First-principles data

| Crystal | Symmetry | Theory | Magnetization M [μB per atom] |
|---|---|---|---|
| Ta3Se2S4 | P3m1 | r2SCAN+rVV10 | 0.24 |
| RbSrUO4 | I4mm | r2SCAN+U | 0.00 |
| Rb2PbU3S8 | R3m | r2SCAN+rVV10 | 0.43 |
| K2NaNpBr6 | P2_1/c | r2SCAN+rVV10 | 0.40 |